Simulation summary

r2SCAN+rVV10 predicts that intermetallic BaSr2Au (Cmcm) has a mean Bader charge (Ba) of 0.74 e, a mean Bader charge (Sr) of 0.75 e and a mean Bader charge (Au) of -2.25 e.

r2SCAN+U predicts that MnHfSb2O8 (Cmmm) has a mean Bader charge (Mn) of 1.60 e, a mean Bader charge (Hf) of 2.76 e, a mean Bader charge (Sb) of 3.06 e and a mean Bader charge (O) of -1.31 e.

r2SCAN+rVV10 predicts that C4H8Cl4O2Te (Cmcm) has a mean Bader charge (C) of 0.45 e, a mean Bader charge (H) of 0.07 e, a mean Bader charge (O) of -1.10 e, a mean Bader charge (Te) of 1.94 e and a mean Bader charge (Cl) of -0.51 e.

r2SCAN+rVV10 gives RaSr2Sb2 (radium strontium antimonide) (P-3m1) a mean Bader charge (Ra) of 1.36 e, a mean Bader charge (Sr) of 1.37 e and a mean Bader charge (Sb) of -2.05 e.

r2SCAN+rVV10 predicts that LaPS4 (I41/acd) has a mean Bader charge (La) of 1.97 e, a mean Bader charge (P) of 1.63 e and a mean Bader charge (S) of -0.90 e.

r²SCAN gives intermetallic Hf3Fe2Zn (P4/mmm) a mean Bader charge (Hf) of 1.23 e, a mean Bader charge (Fe) of -1.32 e and a mean Bader charge (Zn) of -1.06 e.

r2SCAN+rVV10 gives Y5SnSe4 (yttrium tin selenide) (I4/m) a mean Bader charge (Y) of 1.70 e, a mean Bader charge (Sn) of -2.05 e and a mean Bader charge (Se) of -1.61 e.

r²SCAN predicts that Ba2LuBiO6 (barium lutetium bismuth oxide) (R-3) has a mean Bader charge (Ba) of 1.59 e, a mean Bader charge (Lu) of 2.19 e, a mean Bader charge (Bi) of 2.60 e and a mean Bader charge (O) of -1.33 e.

r2SCAN+rVV10 predicts that TlCaLaCl6 (thallium calcium lanthanum chloride) (P-31c) has a mean Bader charge (Tl) of 0.79 e, a mean Bader charge (Ca) of 1.60 e, a mean Bader charge (La) of 2.12 e and a mean Bader charge (Cl) of -0.75 e.

r²SCAN gives NaAcOSe (P4/nmm) a mean Bader charge (Na) of 0.80 e, a mean Bader charge (Ac) of 2.19 e, a mean Bader charge (O) of -1.45 e and a mean Bader charge (Se) of -1.54 e.

r2SCAN+rVV10 gives Cs2Th(SH)2S2 (P-1) a mean Bader charge (Cs) of 0.82 e, a mean Bader charge (Th) of 2.37 e, a mean Bader charge (H) of -0.05 e and a mean Bader charge (S) of -0.98 e.

r²SCAN predicts that intermetallic Ga2Al2Sn (I4/mmm) has a mean Bader charge (Ga) of -1.27 e, a mean Bader charge (Al) of 1.13 e and a mean Bader charge (Sn) of 0.27 e.

r²SCAN gives intermetallic CaLaPd2 (Fm-3m) a mean Bader charge (Ca) of 1.32 e, a mean Bader charge (La) of 1.43 e and a mean Bader charge (Pd) of -1.38 e.

r²SCAN predicts that intermetallic YSc2Pt9 (P4/mmm) has a mean Bader charge (Y) of 1.79 e, a mean Bader charge (Sc) of 1.72 e and a mean Bader charge (Pt) of -0.58 e.

r2SCAN+rVV10 gives LiTl2MgCl5 (lithium thallium magnesium chloride) (Cmc21) a mean Bader charge (Li) of 0.90 e, a mean Bader charge (Tl) of 0.75 e, a mean Bader charge (Mg) of 1.74 e and a mean Bader charge (Cl) of -0.83 e.

r²SCAN gives RbCuRuF6 (rubidium copper ruthenium fluoride) (C2/c) a mean Bader charge (Rb) of 0.94 e, a mean Bader charge (Cu) of 1.38 e, a mean Bader charge (Ru) of 1.85 e and a mean Bader charge (F) of -0.69 e.